DFT results

Formula  Symmetry  Functional  Result
Hf2Ti  Pnma  r²SCAN  bare intraband plasma frequency ħω_p 2.03 eV; minimum Drude plasma frequency over polarization directions 1.94 eV; lowest plasmon energy 16.43 eV; −ε1/ε2 at 633 nm 0.02; percentage of solar radiation absorbed by an opaque slab 39 %; daylight transmittance of a 10 nm film 17 %
K2PtSeS  Imm2  r2SCAN+rVV10 shifted to the HSE06 gap  n (E ∥ a, λ = 589 nm) 2.87; refractive index at 589 nm for light polarized along b 2.05; refractive index for 589 nm light polarised parallel to the c-axis 2.48